DFT results

Formula, Space group, Case, Method, Refractive index at 2000 nm, Δn at 2000 nm
Na2Pd4Pt3S8, Immm, "gap: HSE06, wavelength: 2000, thickness: 500", "r2SCAN+rVV10 with independent particles and HSE06's gap, at 2000 nm", 3.29, 0.907